Q: What does DFT-PBEsol give for Mg-doped monoclinic Hf₀.₂₅Zr₀.₇₅O₂ (P21/c) with Mg on 6.25% of cation sites and charge-compensating vacancies on 3.12% of O sites (relaxed lattice parameters and positions (zero stress), one Zr₂₃Hf₇Mg₂O₆₂ SQS, no configurational averaging) (remark: not checked against measurements)?
A: The direction-averaged optical permittivity is 5.05.

Q: What does DFT-HSE06 give for ferroelectric orthorhombic ZrO₂ (space group Pca21) with 3.12% of the anion sites occupied by N and 3.12% by Cl (unstrained Zr₃₂O₆₀N₂Cl₂ supercell) (remark: not checked against measurements)?
A: The direction-averaged optical permittivity is 4.83.

Q: What does r2SCAN+rVV10 give for polar orthorhombic Hf₀.₅Zr₀.₅O₂ (Pca2₁) with C on 1.56% of anion sites, charge-compensated by vacancies on 1.56% of O sites (relaxed lattice parameters and positions (zero stress), one Hf₁₆Zr₁₆CO₆₂ SQS, no configurational averaging) (remark: not checked against measurements)?
A: The direction-averaged optical permittivity is 5.03.

Q: What does DFT-PBEsol give for P42/nmc tetragonal Hf₀.₂₅Zr₀.₇₅O₂, Sc on 12.5% of cation sites, compensating O vacancies on 3.12% of O sites (relaxed lattice parameters and positions (zero stress), one Zr₂₁Hf₇Sc₄O₆₂ SQS, no configurational averaging) (remark: not checked against measurements)?
A: The direction-averaged optical permittivity is 5.41.

Q: What does DFT-PBEsol give for Ho-doped monoclinic HfO₂ (P21/c) with Ho on 12.5% of cation sites and charge-compensating vacancies on 3.12% of O sites (relaxed lattice parameters and positions (zero stress), one Hf₂₈Ho₄O₆₂ SQS, no configurational averaging) (remark: not checked against measurements)?
A: The direction-averaged optical permittivity is 4.82.

Task: estimate the DFT-r2SCAN result for P21/c ZrO₂ with 12.5% Ce on the cation sublattice in a layered arrangement that sequentially fills neighboring cation planes normal to the polar-phase a axis (unstrained Zr₂₈Ce₄O₆₄ supercell) (remark: not checked against measurements).
Answer: direction-averaged optical permittivity 5.08

Q: What does r2SCAN+rVV10 give for Si/Sn co-substituted HfO₂ (monoclinic, P21/c) with cation fractions of 6.25% and 6.25%, respectively (relaxed lattice parameters and positions (zero stress), one Hf₂₈Si₂Sn₂O₆₄ SQS, no configurational averaging) (remark: not checked against measurements)?
A: The direction-averaged optical permittivity is 4.48.

Task: estimate the DFT-HSE06 result for HfO₂ in the tetragonal P42/nmc phase with 3.12% lanthanum and 3.12% vanadium substitution on the cation sublattice (relaxed lattice parameters and positions (zero stress), one Hf₃₀LaVO₆₄ SQS, no configurational averaging) (remark: not checked against measurements; the tetragonal cell is distorted, and is tetragonal only on average).
Answer: direction-averaged optical permittivity 4.44